- SiC [No. 186], substitutional Sn on the Si site at the C core of the basal 90° Shockley partial dislocation, 4H polytype, Burgers vector 1/3⟨1-100⟩, line along ⟨11-20⟩, glide plane (0001), core structure: glide set, with the single-period reconstruction, one defect per 12.3 Å of line: HSE06 on r2SCAN geometries (remark: the same calculation in r2SCAN missed its lab check in Si; the clean core has a lower form, which was corrected for) defect–dislocation binding energy at EF = EV + 0.51 eV, positive for attraction 0.89 eV, defect–dislocation binding energy at EF = EV + 2.61 eV, positive for attraction 1.49 eV
- amorphous In-Ga-O with In:Ga = 3:1, O atom (bonded to 2 In and 1 Ga at 1.81 to 2.13 Å), melt-quench model no. 6, without defects: DFT-r2SCAN (remark: such values missed their lab check; a learned potential made the glass) nuclear quadrupole coupling constant C_Q of ¹⁷O 5.34 MHz, EFG asymmetry parameter η 0.66
- amorphous phase of In-Ga-Zn-O with 1:1:2 cation stoichiometry, O atom (neighbours Ga at 1.79 Å (which has 4 O), Zn at 1.97 Å (4 O), In at 2.06 Å (5 O); 2.7 Å from the defect) at an O vacancy (charge +2; the missing O was bonded to 2 Ga and 1 Zn; nearest metals Zn at 2.6 Å, Ga at 2.9 Å, Ga at 3.0 Å, Zn at 3.1 Å and Zn at 3.2 Å), 1 eV broadening, energies calibrated against the measured ZnO peak: LAK with a full core hole on r2SCAN geometries (remark: not checked against measurements; a learned potential made the glass; includes a lasting rearrangement of the glass) maximum cross-section σ_max of the 1st of 3 O K-edge absorption peaks 1.00 Mb, oxygen K-edge photoabsorption cross section at peak 2 of 3 0.36 Mb, O K-edge XAS peak height (absolute cross section, 3rd of 3 peaks) 0.44 Mb
- amorphous In-Zn oxide (In:Zn = 1:2), Zn atom (neighbours O at 2.00, 2.03, 2.13, 2.18 and 2.23 Å; nearest metal Zn at 2.59 Å; 1.83 Å from the defect) at an O vacancy with one H 2.7 Å away (charge 0; as H on metal; the missing O was bonded to 1 In and 3 Zn; the metals nearest to the vacant site are Zn at 1.8 Å, Zn at 1.9 Å, Zn at 1.9 Å, In at 2.6 Å and In at 2.9 Å): LAK on r2SCAN geometries (remark: not checked against measurements; a learned potential made the glass; it may ionize in a larger cell; the isotropic part lacks core polarization; this form is never the stable one in HSE06) isotropic HFCC of ⁶⁷Zn 20.7 MHz, smallest-magnitude principal value of the ⁶⁷Zn hyperfine tensor 15.4 MHz, intermediate-magnitude ⁶⁷Zn A-tensor principal component 18.9 MHz, largest-magnitude principal value of the ⁶⁷Zn hyperfine tensor 27.9 MHz
- Ru(0001) covered by a quarter monolayer of hcp-hollow O in a (2×2) structure, band of the rock of CH3 bonded to N (mixed with the antisymmetric deformation of CH3 bonded to N; the higher in wavenumber of 2 such; 4 modes per cell) at the reacting site after the step Ti(NMe2)4 → Ti(NMe2)3* + NMe2*, in-plane cell area of 1.0 nm²: rev-vdW-DF2 (remark: such values missed their lab check in r2SCAN+rVV10; the product may have lower forms) harmonic band position averaged over modes with intensities as weights 1216 1/cm
- one Re atom on free-standing monolayer 1H-MoSe2 with a vacancy of one Mo and three of its Se neighbours (cut from the upper face): HSE06+rVV10 on r2SCAN+rVV10 geometries (remark: the same calculation in r2SCAN+rVV10 missed its lab check) depth of the deepest binding site below the free-atom energy (positive if bound) 7.16 eV, energy at the most stable site relative to an adatom on the pristine sheet -6.14 eV
- phosphosilicate glass (PSG) with P:Si = 1:8 (Si₃₂P₄O₇₄ model), reaction P=O + HCl → P(Cl)-OH of one molecule with one P=O bond, at one typical double bond, 1.45 Å long, between O bonded to 1 P in all and the attacked P, whose O ligands lie at 1.45, 1.55, 1.55 and 1.59 Å: r2SCAN on r2SCAN+rVV10 geometries (remark: the same calculation in r2SCAN+rVV10 missed its lab check on reaction energies; the glass is a bond-switching model) reaction energy relative to the gas-phase molecule and the pristine glass (negative = exothermic) 1.23 eV
- amorphous phase of In-Ga-Zn-O with 1:4:1 cation stoichiometry, O atom (bonded to 1 In and 2 Ga; 2.39 Å from the defect) at an O vacancy holding one H (charge -1; as H on metal; the missing O was bonded to 2 Ga and 1 Zn; nearest metals Ga at 1.3 Å, Ga at 1.7 Å, Zn at 2.1 Å, Ga at 3.0 Å and Ga at 3.5 Å): HSE06 on r2SCAN geometries (remark: such values missed their lab check; a learned potential made the glass; metals trap two of the electrons, and in HSE06 such forms are almost never as stable as charge +1) nuclear quadrupole coupling constant C_Q of ¹⁷O 6.04 MHz
- gas-phase protolysis Hf(N(CH3)2)4 + CH3CH(CH3)OH → Hf(CH3CH(CH3)O)(N(CH3)2)3 + HN(CH3)2: transition-state theory with Eckart tunneling on PBE0-D3(BJ)//ωB97X-D3(BJ) (remark: the same calculation in ωB97M-V missed its lab check on rates; overstated, as the saddle lies below the reactants) log₁₀ of the rate coefficient in cm³ molecule⁻¹ s⁻¹ at 100 °C in the high-pressure limit -10.3, log₁₀ of the rate coefficient in cm³ molecule⁻¹ s⁻¹ at 200 °C in the high-pressure limit -11.5, log₁₀ of the rate coefficient in cm³ molecule⁻¹ s⁻¹ at 300 °C in the high-pressure limit -12.3, log₁₀ of the rate coefficient in cm³ molecule⁻¹ s⁻¹ at 400 °C in the high-pressure limit -12.9
- amorphous Ga₂O₃ (a-Ga₂O₃), Ga atom (bonded to 5 O; to 6 O without the defect; 3.90 Å from the defect) at an O vacancy (charge +2; the missing O was bonded to 3 Ga; nearest metals Ga at 1.9 Å, Ga at 2.1 Å, Ga at 2.4 Å, Ga at 3.5 Å and Ga at 3.5 Å): DFT-r2SCAN (remark: not checked against measurements; a learned potential made the glass; without the cell's charged background, about 0.2 eV higher per unit of positive charge; with the core hole its sign may differ) initial-state contribution to the Ga 1s binding energy shift from the average over Ga atoms in the defect-free film -0.28 eV, ΔEB(Ga 1s, initial state) with respect to the same site in the defect-free cell -0.11 eV
- HfZrO₄ [No. 7], carbon-on-oxygen substitution paired with a fluorine-on-oxygen substitution, polar orthorhombic phase, Hf and Zr in alternating (001) planes, charge state -2, S = 1/2, at the O site with 1 Hf and 2 Zr neighbours (mean 2.11 Å) and the O site with 2 Hf and 2 Zr neighbours (mean 2.19 Å), approximate C1 symmetry: DFT-HSE06 total net spin on carbon atoms 0.00 electrons, total net spin on fluorine atoms 0.02 electrons, total net spin on hafnium atoms 0.12 electrons, total net spin on oxygen atoms 0.29 electrons, total net spin on zirconium atoms 0.57 electrons
- polar Pca2_1 ZrO₂(001) slab between the Ti faces of two TiN(111) electrodes shorted together, 8 cation planes thick, rock-salt TiN strained to fit the film, abrupt single-domain model, polarization counted from cubic fluorite, with 1 O added for each outermost cation at its top interface, polarized toward the top interface: r2SCAN+rVV10 (remark: not checked against measurements) out-of-plane electric field Ez inside the film (negative if antiparallel to P) 1.1 MV/cm
- monoclinic HfO2 [P21/c], C on O's site next to Sc on Hf's site, charge +2, spin 1/2, on the O site with 3 Hf at a mean 2.08 Å, about C1 symmetry, nucleus: Hf with 6 O at 2.03 to 2.29 Å and 1 C at 2.44 Å, 2.44 Å from the atom with the most spin: DFT-HSE06 (remark: the isotropic part lacks core polarization) principal component of A(¹⁷⁷Hf) with the smallest absolute value 56.7 MHz, ¹⁷⁷Hf A-tensor eigenvalue of intermediate magnitude 57.1 MHz, hafnium-177 hyperfine interaction tensor eigenvalue farthest from zero 76.5 MHz
- TiC [Fm-3m], N migration by the interstitial mechanism, at rest N takes a site of C and pushes that atom out, under 1 bar of N2, as if the solution stayed dilute and no compound formed: r2SCAN+rVV10 + harmonic transition-state theory on rescaled r2SCAN geometries and vibrations (remark: not checked against measurements; the lowest interstitial has a host atom off its site, which may take a high barrier to reach; in the undisturbed crystal it would dissolve less, bind to vacancies much more strongly and perhaps move faster) log10 permeability in atoms/(m·s) at 100 °C -36.9, log10 permeability in atoms/(m·s) at 400 °C -12.5, log10 permeability in atoms/(m·s) at 800 °C -1.0
- amorphous Ga-Zn-O with Ga:Zn = 1:2, O atom (bonded to 2 Ga and 1 Zn; 2.73 Å from the defect) at interstitial H (charge -1; as H on metal; nearest metals Zn at 1.6 Å, Zn at 2.0 Å, Zn at 2.4 Å, Ga at 2.5 Å and Ga at 2.9 Å): DFT-r2SCAN (remark: such values missed their lab check; a learned potential made the glass; usually not the lowest form at this charge; includes a lasting rearrangement of the glass) nuclear quadrupole coupling constant C_Q of ¹⁷O 4.76 MHz, EFG asymmetry parameter η 0.33
- bcc-Mo Σ17(530)[001] STGB (solute: Mg), replacing Mo, 3.46 solute atoms per nm²: LAK + Landauer transport (remark: the same calculation in r2SCAN missed its lab check on pure metals' clean boundaries; may not be converged) solute contribution to the specific grain boundary resistance 0.213 fΩ m², area-normalized resistance 1.15 fΩ m², average electron reflection coefficient 57.1 %, specific Landauer conductance (per unit area) 0.4963 ×10¹⁵ S/m²